Calculated properties

crystal & case & functional & remark & total electron-impact ionization cross section Q$_{ion}$(70 eV) [Å²] & total electron-impact ionization cross section Q$_{ion}$(100 eV) [Å²] & total electron-impact ionization cross section Q$_{ion}$(200 eV) [Å²] & total electron-impact ionization cross section Q$_{ion}$(500 eV) [Å²] & total electron-impact ionization cross section Q$_{ion}$(1000 eV) [Å²] \\
\hline
gaseous SBr2 & name: sulfur dibromide & binary-encounter-Bethe (BEB) theory on Hartree-Fock orbitals with an ωB97M-V threshold & not checked against measurements & 11.2 & 10.5 & 7.84 & 4.38 & 2.60 \\
gaseous WCl5 & name: tungsten pentachloride & binary-encounter-Bethe (BEB) theory on Hartree-Fock orbitals with an ωB97M-V threshold & not checked against measurements; Hartree-Fock's electronic state may differ from DFT's & 18.4 & 17.9 & 14.1 & 8.18 & 4.93 \\
gaseous PtI2 & name: platinum diiodide & binary-encounter-Bethe (BEB) theory on Hartree-Fock orbitals with an ωB97M-V threshold & not checked against measurements; its ionization threshold is unsure; Hartree-Fock's electronic state may differ from DFT's & 15.3 & 14.3 & 10.8 & 6.13 & 3.67 \\
gaseous ZnMe(StBu) & name: (tert-butanethiolato)(methyl)zinc & binary-encounter-Bethe (BEB) theory on Hartree-Fock orbitals with an ωB97M-V threshold & not checked against measurements & 20.0 & 19.4 & 15.5 & 9.25 & 5.69 \\
gaseous ZrCl3(SMe) & name: trichloro(methanethiolato)zirconium & binary-encounter-Bethe (BEB) theory on Hartree-Fock orbitals with an ωB97M-V threshold & not checked against measurements; Hartree-Fock's electronic state may differ from DFT's & 18.6 & 17.9 & 13.9 & 8.04 & 4.84 \\
gaseous GeH2(CO) & name: carbonyldihydridogermanium & binary-encounter-Bethe (BEB) theory on Hartree-Fock orbitals with an ωB97M-V threshold & not checked against measurements & 7.07 & 6.71 & 5.18 & 3.00 & 1.81 \\
gaseous P(SiH3) & name: (silyl)phosphorus & binary-encounter-Bethe (BEB) theory on Hartree-Fock orbitals with an ωB97M-V threshold & not checked against measurements & 8.42 & 7.70 & 5.57 & 3.04 & 1.79 \\
gaseous WH2 & name: tungsten dihydride & binary-encounter-Bethe (BEB) theory on Hartree-Fock orbitals with an ωB97M-V threshold & not checked against measurements; Hartree-Fock's electronic state may differ from DFT's & 7.02 & 6.57 & 5.00 & 2.87 & 1.72 \\
gaseous SiH2(CO) & name: carbonyldihydridosilicon & binary-encounter-Bethe (BEB) theory on Hartree-Fock orbitals with an ωB97M-V threshold & not checked against measurements & 6.87 & 6.55 & 5.08 & 2.95 & 1.78 \\
gaseous ZrCl3(NHtBu) & name: (tert-butylamido)trichlorozirconium & binary-encounter-Bethe (BEB) theory on Hartree-Fock orbitals with an ωB97M-V threshold & not checked against measurements; Hartree-Fock's electronic state may differ from DFT's & 24.6 & 24.0 & 19.1 & 11.2 & 6.76 \\
gaseous SnMeF2 & name: difluoro(methyl)tin & binary-encounter-Bethe (BEB) theory on Hartree-Fock orbitals with an ωB97M-V threshold & not checked against measurements & 7.57 & 7.69 & 6.52 & 4.04 & 2.51 \\
gaseous WOCl3 & name: trichlorooxotungsten & binary-encounter-Bethe (BEB) theory on Hartree-Fock orbitals with an ωB97M-V threshold & not checked against measurements; Hartree-Fock's electronic state may differ from DFT's & 13.5 & 13.3 & 10.7 & 6.36 & 3.87 \\
gaseous TeH(SiMe3) & name: hydrido(trimethylsilyl)tellurium & binary-encounter-Bethe (BEB) theory on Hartree-Fock orbitals with an ωB97M-V threshold & not checked against measurements & 17.6 & 16.5 & 12.4 & 7.00 & 4.17 \\
gaseous RuF(NH2) & name: amidofluororuthenium & binary-encounter-Bethe (BEB) theory on Hartree-Fock orbitals with an ωB97M-V threshold & not checked against measurements; its ionization threshold is unsure; Hartree-Fock's electronic state may differ from DFT's & 8.06 & 8.19 & 7.01 & 4.39 & 2.74 \\
gaseous Si(NMe2)(OEt) & name: (dimethylamido)(ethoxo)silicon & binary-encounter-Bethe (BEB) theory on Hartree-Fock orbitals with an ωB97M-V threshold & not checked against measurements & 17.4 & 17.0 & 13.6 & 7.98 & 4.84 \\
gaseous BF(NH2) & name: amidofluoroboron & binary-encounter-Bethe (BEB) theory on Hartree-Fock orbitals with an ωB97M-V threshold & not checked against measurements & 4.96 & 5.03 & 4.26 & 2.65 & 1.65 \\